{"compound": "MgGa₂S₂Se₂", "space_group": "C2, No. 5", "method": "CHGNet 0.3.0 (machine-learned potential)", "V/N [A^3/atom]": 24.7}
{"compound": "Co₂Pd₃Si₁₀", "space_group": "I4/mmm, No. 139", "system": "+1.6% biaxial strain in the (001) plane, other dimensions held", "method": "vdW-DF", "electronic DOS in a window of about ±0.4 eV centered on the Fermi energy [states/eV per atom]": 0.357, "strain energy per atom [meV per atom]": 5.487, "mean in-plane normal stress in the tension-positive convention [GPa]": 3.302}
{"compound": "CaMg₂PBi", "space_group": "P3m1, No. 156", "method": "PET-OMat-S+D3(BJ) (machine-learned potential)", "remark": "without LO-TO splitting", "ω_max(Γ) [1/cm]": 308}
{"compound": "2H-tungsten diselenide", "experiment": "smallest direct gap 1.71 eV (2H, 77 K, A exciton transition energy, exciton binding not added)", "method": "DFT (LDA)", "computed smallest direct gap [eV]": 1.619}